Simulation summary

compound & symmetry & system & method & E_surf [J m⁻²] \\
\hline
Al2Ni3Si2 (11-20) & R-3m & non-spin-polarized & r²SCAN & 1.47 \\
ordered In0.5Ga0.25Al0.25Te (100) & I-42m & - & r²SCAN+rVV10 & 0.30 \\
RhNi6Zr2 (001) & C2/m & - & r²SCAN & 2.34 \\
Co2Sc (210) & Fd-3m & - & r²SCAN & 2.20 \\
GaFe (20-21) & P6/mmm & - & r²SCAN & 1.72 \\
CuPt14Ge (201) & P4/mmm & - & r²SCAN & 1.65 \\
CoFeZr (013) & Imma & - & r²SCAN & 2.31 \\
Ca2Al2O5 & Ima2 & (211) surface & r²SCAN & 1.60 \\
ordered InSb0.25As0.25P0.5 (100) & Pc & - & r²SCAN+rVV10 & 0.64 \\
Cr3Se4 & Fd-3m & (311) surface & r²SCAN & 0.73 \\
VTaO5 (100) & Pnma & - & r²SCAN+rVV10 & 0.63 \\
Co5CuSe8 (311) & F-43m & - & r²SCAN & 0.80 \\